When tetragonal Ca4Pt3Bi8 (No. 115) is calculated with r2SCAN+rVV10, the DOS(E_F) (with SOC) is 0.51 per eV per atom. When BiSc6Se3S2 (C2/m) is calculated with DFT-r2SCAN, the DOS(E_F) (with SOC) is 0.47 per eV per atom. When monoclinic Sc3HfTi2N6 (No. 12) is calculated with DFT-r2SCAN, the DOS(E_F) (with SOC) is 0.31 per eV per atom and the cohesion energy calculated with SO coupling is 6.75 eV per atom. We ran r2SCAN+rVV10 on monoclinic Fr2Pd2AuAs2 (No. 12) and found that its DOS(E_F) (with SOC) is 0.28 per eV per atom.